1. Th3P4-type La3Te4, tellurium-site selenium (SeTe), substituted fraction x = 1/16: SevenNet-l3i5 (machine-learned potential) substitution energy -0.49 eV
2. AsI6KNa2 (R3, #146): HSE computed widest gap near the Fermi level 3.379 eV, computed gap between filled and empty levels 3.379 eV
3. chalcopyrite copper gallium diselenide (I-42d, #122), copper-site platinum (PtCu), x_Pt = 10%: GGA-PBEsol (remark: doubtful) net spin moment of the cell 0.182 μB, largest spin moment on one atom 0.058 μB
4. Ba5Zn4Ga (P4/mmm), (110) surface, 11.3 Å film: HSE work function 2.45 eV